DFT results

Sr3PN (Pm-3m), (211) surface / r2SCAN+rVV10 (remark: perhaps lowered by a distortion) / specific surface energy 0.8 J m-2
MgGaAlS4 (I-4, #82) / HSE06 / computed E_g (direct) 4.32 eV